DFT results

Ag5SnSe6 in C2/m, neutral antisite Se on the Ag sublattice (site 3 of 3), 36-atom simulation cell, with respect to the elemental phases by TM (remark: doubtful: it includes the strain energy of another functional's geometry) => E_form 0.28 eV
BeSnSb2, (110)-cut slab, ~11 Å thick, indexed on the ordered crystal's axes, outermost Sb replaced by P by optB86b-vdW => conduction band minimum below the vacuum level 4.85 eV